Calculated properties

- SrTiO3 in the perovskite structure with 4 Bi and 4 Sc substituting for Sr and Ti, respectively, per 8 f.u., single SQS cell, no applied stress, Cc space group: r2SCAN+rVV10 (remark: not checked against measurements) mean bond distance around Sc 2.084 Å, shortest nearest-neighbour bond length at Sc sites 2.023 Å, effective number of nearest neighbors around Sc 5.8, maximum displacement of scandium atoms from their ideal sites 0.24 Å, maximum displacement of oxygen atoms from their ideal sites 0.59 Å
- Sc-doped anatase TiO2 with 1 Sc on the Ti sublattice and 1 Li at interstitial sites per 16 f.u., minimum-energy arrangement among those tried, cell and ions relaxed to zero stress, Pmm2: r2SCAN+rVV10 (remark: not checked against measurements) mean bond distance around Sc 2.056 Å, shortest nearest-neighbour bond length at Sc sites 2.024 Å, effective number of nearest neighbors around Sc 5.8, maximum displacement of scandium atoms from their ideal sites 0.01 Å, mean bond distance around Ti 1.948 Å, shortest nearest-neighbour bond length at Ti sites 1.883 Å